Calculated properties

Task: estimate the vdW-DF3-opt2 result for hexagonal AgAlY in P-62m, hexagonal (remark: doubtful: it includes the strain energy of another functional's geometry).
Answer: ΔH<sub>f</sub> -0.46 eV atom⁻¹

Q: What does r2SCAN+rVV10 give for a Ni dopant on a Fe site in hexagonal Al<sub>2</sub>Fe<sub>3</sub>Ge in P6<sub>3</sub>/mmc, hexagonal (substitution level 1/18)?
A: The N(E) within ~0.4 eV of E<sub>F</sub> is 0.492 states/eV per atom, the spin polarisation of the electronic states near the Fermi level is -19.06 %, the M<sub>tot</sub> per cell is 32.16 μB and the largest on-site spin moment is 2.211 μB.

Q: What does HSE06 give for the (010) orthorhombic Co<sub>3</sub>Ga<sub>2</sub>Mn surface in Cmmm, orthorhombic (film 11.9 angstroms in thickness)?
A: The calculated E<sub>g</sub> is 0.00 eV.

Task: estimate the HSE12s result for a (100) surface slab of CoFe<sub>2</sub>Ni<sub>2</sub>Pd (~11 Å thick, indexed on the ordered crystal's axes, outermost Ni replaced by Au).
Answer: calculated E<sub>g</sub> 0.00 eV

Q: What does r2SCAN+SOC give for a S dopant on a Se site (5-fold site) in cubic CaSe<sub>8</sub>Y<sub>6</sub> in Fm-3m, cubic (with 12.5% sulfur)?
A: The N(E) within ~0.4 eV of E<sub>F</sub> is 0.256 states/eV per atom.

Task: estimate the LDA (VWN) result for hexagonal CuPSr in P-6m2, hexagonal.
Answer: N(E) within ~0.4 eV of E<sub>F</sub> 0.251 states/eV per atom

Q: What does HSE06 give for La3GdCd12 in P-6m2?
A: The N(E) within ~0.4 eV of E<sub>F</sub> is 0.515 states/eV per atom, the spin polarisation of the electronic states near the Fermi level is -2.63 % and the largest on-site spin moment is 7.285 μB.

Task: estimate the rev-vdW-DF2+SOC result for tetragonal IOPu in P4/nmm, tetragonal.
Answer: largest on-site spin moment 4.611 μB and highest atom-resolved orbital moment m<sub>L</sub> in absolute value 2.995 μB

Q: What does r²SCAN give for tetragonal Cu<sub>4</sub>Pt in I4/mmm, tetragonal?
A: The ΔH<sub>f</sub> is -0.07 eV atom⁻¹.

Task: estimate the HSE12 result for the (110) orthorhombic PdRu<sub>3</sub>Si<sub>3</sub>Zr<sub>2</sub> surface in Amm2, orthorhombic (film 7.1 angstroms in thickness).
Answer: N(E) within ~0.2 eV of E<sub>F</sub> 0.353 states/eV per atom

Task: estimate the HSEsol result for monoclinic ordered In<sub>0.625</sub>Ga<sub>0.375</sub>P in Cm, monoclinic.
Answer: calculated largest gap near E<sub>F</sub> 1.571 eV and calculated energy gap between occupied and unoccupied states 1.571 eV

Q: What does HISS give for trigonal ordered K<sub>0.5</sub>Na<sub>0.5</sub>CuTe in P-3m1, trigonal?
A: The calculated smallest direct gap is 2.065 eV and the orientationally averaged effective hole mass (harmonic average) is 0.260 m_e.